DFT (PBE) gives Ba4Sn2TiNbO12 (I4/mmm) an enthalpy of formation of -2.58 eV/atom. PBEsol+D3(BJ) predicts that beta-Ge3N4 (P63/m) (remark: doubtful: it includes the strain energy of another functional's geometry) has an enthalpy of formation of -0.27 eV/atom. When Ge3N4 (phase not stated) is measured, the formation enthalpy is -61.9 kJ/mol (298 K). WC predicts that Hg4Mg3Zn3S4Te6 (Pm) (remark: doubtful: it includes the strain energy of another functional's geometry) has an enthalpy of formation of -0.43 eV/atom. MACE-MPA-0 (machine-learned potential) predicts that Ba2PbO4 (Pbam) has an enthalpy of formation of -2.07 eV/atom. PET-OMAD-S (machine-learned potential) gives ordered Ta0.5Nb0.5N (P-6m2) an enthalpy of formation of -1.32 eV/atom. DFT (PBEsol) gives ordered CoP0.5As0.5 (Pmn21) an enthalpy of formation of -0.52 eV/atom. vdW-DF2 predicts that In4AlSb5 (R3m) (remark: doubtful: it includes the strain energy of another functional's geometry) has an enthalpy of formation of -0.06 eV/atom. MACE-MPA-0 (machine-learned potential) gives CrWCN (Pmm2) an enthalpy of formation of -0.16 eV/atom. SCAN gives Hf2ZrS3Se3 (P3m1) (remark: doubtful: it includes the strain energy of another functional's geometry) an enthalpy of formation of -1.64 eV/atom. PBE+D3(BJ) predicts that ordered InSe0.5S0.5 (P63mc) has an enthalpy of formation of -0.53 eV/atom. SevenNet-0 (machine-learned potential) gives Pb3Sn2S2Se3 (R-3m) an enthalpy of formation of -0.50 eV/atom. MACE-MPA-0 (machine-learned potential) gives Ge2SbGaTe4Se (P3m1) (remark: doubtful: it includes the strain energy of another functional's geometry) an enthalpy of formation of -0.17 eV/atom. DFT-LDA predicts that ordered Zn0.25Cd0.75Te (P-43m) has an enthalpy of formation of -0.36 eV/atom. DFT (PBEsol) gives MgCdZn2Se4 (Cm) an enthalpy of formation of -0.76 eV/atom. PBE+D3 predicts that w-AlN (remark: doubtful: it includes the strain energy of another functional's geometry) has an enthalpy of formation of -1.53 eV/atom. Measurements on AlN (P63mc) find a formation enthalpy of -318 kJ/mol (298.15 K). DFT-LDA gives In4AlGaP6 (P1) (remark: doubtful: it includes the strain energy of another functional's geometry) an enthalpy of formation of -0.29 eV/atom. WC predicts that Pt3ZnS6 (Cmmm) (remark: doubtful: it includes the strain energy of another functional's geometry) has an enthalpy of formation of -0.46 eV/atom. r2SCAN meta-GGA predicts that ordered Ga0.2Al0.8As (Cm) has an enthalpy of formation of -0.60 eV/atom. PBE+D3(BJ) gives SbP2 (P21/m) an enthalpy of formation of 0.14 eV/atom. PET-OMat-S (machine-learned potential) predicts that TiSnS2Se2 (P2/m) (remark: doubtful: it includes the strain energy of another functional's geometry) has an enthalpy of formation of -0.70 eV/atom. PBEsol+D3(BJ) predicts that Cs2NaAlH6 (Fm-3m) has an enthalpy of formation of -0.35 eV/atom. DFT (PBE) predicts that HfTi2N3 (Immm) has an enthalpy of formation of -1.67 eV/atom. DFT (PBEsol) gives BaAgAs (P63/mmc) an enthalpy of formation of -0.81 eV/atom. SevenNet-0 (machine-learned potential) predicts that Hf4TaNb3Re4 (P2/m) has an enthalpy of formation of -0.20 eV/atom.